Compound	Symmetry	System	expt.	Functional	Remark	net spin moment [μ_B/atom]
Ni6Cu2Zn	Fmmm, no. 69	-	-	DFT (PBEsol)	-	0.22
Mg2Cu3Si-type Mn2Co3Ge	-	-	-	r2SCAN meta-GGA	-	2.14
Co4Ga	I4/m, no. 87	-3.6% biaxial strain in the (001) plane	-	r2SCAN meta-GGA	-	1.32
Mn3GaVSe8	R3m, no. 160	-0.5% biaxial strain in the (0001) plane	-	r2SCAN meta-GGA	doubtful	0.54
NbVF6	I4/mmm, no. 139	+2% biaxial strain in the (110) plane, other dimensions held	-	DFT (PBEsol)	-	0.00
rutile VO2	-	-2.4% uniaxial strain along [110]	-	HSE06 hybrid DFT	-	0.33
SrRhBr6	R-3m	-	-	DFT (PBEsol)	-	0.12
KRuO3	P21/c, no. 14	+1% biaxial strain in the (001) plane	-	HSE06 hybrid DFT	doubtful: two programs disagree under PBEsol	0.20
MnRhTe	F-43m, no. 216	-	-	PBEsol+SOC	-	1.33
FeSi	P21/c	+1.6% uniaxial strain along [100]	unstrained FeSi (phase not stated): saturation moment per atom 0.1 μB (5 K, disordered alloy, per Fe atom, magnetisation measurements)	vdW-DF2	-	0.42
Sc4CoCu3	P4/mmm, no. 123	-3.6% biaxial strain in the (001) plane	-	r2SCAN meta-GGA	-	0.05
Cs2FeBrF6	I4/mmm, no. 139	spins ferromagnetic	-	WC	-	0.50